Computed values

When Ge2SSc3 (#71) is calculated with r²SCAN, the density is 4.35 g/cm³, the energy above competing phases is 81 meV/atom, the cohesive energy is 5.05 eV/atom and the states at Fermi level is 0.42 per eV per atom.
We ran r²SCAN on CuScAs2O7 (C2) and found that its volume is 12.6 Å³ per atom.
We ran r²SCAN on the (10-10) surface of CoAl6Ge2 (P-62m) (no spin) and found that its work function is 4.02 eV.
We ran r²SCANh on O5Sc2Ti (#63) and found that its electronic permittivity is 4.19, its lowest optical vibration at Γ is 105 cm⁻¹ and its highest vibration at Γ, with the longitudinal shift is 877 cm⁻¹.